crystal, space group, functional, mixing energy relative to Ga₅AlSb₆ and Ga₅AlP₆ in the Cm structure [meV/atom]
monoclinic Ga₅AlSb₅P, "Cm, monoclinic", DFT-PBE, 33.61